Simulation summary

breakdown of RhH(CO)₄* into RhH(CO)₃* and CO* on an Rh(111) surface carrying a preadsorbed H layer of 9.9 atoms per nm², 1.01 nm² of surface per periodic cell
functional: harmonic transition-state theory on rev-vdW-DF2
remark: this method missed its lab check on clean surfaces' barriers; may be too fast, as any rise to the separated fragments isn't counted
log10 of the unblocked reaction probability per gas-surface encounter at 300 °C (no blocking by the layer): 0.0